First-principles data

When an ordered monolayer of the carboxylic acid C9H18O2 (R-COOH → RCOO* + ½ H2, R = octyl) on bare Mo(110) (4.09 molecules per nm², 2 per cell) is calculated with rev-vdW-DF2 (remark: this kind of calculation missed its lab check; a carboxylate has bent over, and binds through its carbon too), the monolayer thickness (from the uncoated surface's top atom to the molecules', not counting H) is 9.2 Å. When an ordered monolayer of the phosphonic acid C18H39O3P (R-PO(OH)2 → RPO3* + H2, R = octadecyl) on clean Cu(111) (molecules packed at 4.55 per nm², 1 to a cell) is calculated with rev-vdW-DF2 (remark: this kind of calculation missed its lab check), the monolayer thickness (from the uncoated surface's top atom to the molecules', not counting H) is 20.9 Å.